The point defect K_Ce in CeNi2Al3 [P6/mmm] (substituted fraction x = 1/6) was studied in PET-OMat-S (machine-learned potential), where its substitution energy E_sub equals 3.5 eV.

The (010) facet of Ba4SbBr5 [C2/m] (thickness t = 7.4 Å) was studied in r²SCAN, where its γ_surf equals 0.4 J/m2.

The (110) facet of AcSCl [F-43m] (thickness t = 7.4 Å) was studied in HSE, where its average nearest-neighbor distance ⟨d_NN⟩ equals 2.972 Å, its film thickness t from the outermost nuclear positions equals 5.545 Å and its smallest interatomic separation equals 2.893 Å.

The (10-10) surface of NiPo [P63/mmc] (7.2 Å film) was studied in HSE12s, where its theoretical band gap E_g equals 0.0 eV.

Within HSE, the (100) facet of Ba2Fe2OSe2F2 [I4/mmm] (thickness t = 4.1 Å) (remark: doubtful: it includes the strain energy of another functional's geometry) is found to have a γ_surf of 0.6 J/m2.

Within HSEsol, the (010) facet of La2MnNiO6 [P2_1/c] (thickness t = 8.1 Å) is found to have a VBM depth below vacuum of 6.5 eV.

Within HISS, the (110) surface of In2PSb [I-42d] (6.6 Å film) is found to have a CBM depth below vacuum of 4.4 eV.

W2MoN3 [P-6m2] was studied in GGA-PBEsol, where its elastic tensor component C33 equals 732.5 GPa, its elastic tensor component C44 equals 112.9 GPa, its Poisson's ratio (Voigt–Reuss–Hill average) equals 0.310, its v_L (polycrystal) equals 6.672 km s⁻¹, its polycrystalline transverse sound velocity equals 3.502 km s⁻¹ and its Θ_D (elastic) equals 540.6 K.

Within GGA-PBEsol, Sn substituting for Ti in TiS [P-6m2] (1 in 18) is found to have an average DOS within approximately ±0.4 eV of the Fermi level of 0.361 states/eV per atom.

Mg2Y3Sc [P4/mmm] was studied in HSEsol, where its average DOS within approximately ±0.4 eV of the Fermi level equals 0.988 states/eV per atom.

Within MACE-MPA-0 (machine-learned potential), a freestanding sheet of TaWS3Se [Pm] (layer count 1) (remark: doubtful: it includes the strain energy of another functional's geometry) is found to have a formation energy per atom of -0.9 eV atom⁻¹.

The point defect Vac_O^0 (site 1 of 2) in Sr2AlNbO6 [I4/m] (supercell of 40 atoms) was studied in GGA-PBEsol, where its mean outward displacement of first-shell atoms from the defect site equals -0.001 Å and its maximum displacement of a host atom from its unrelaxed position equals 0.057 Å.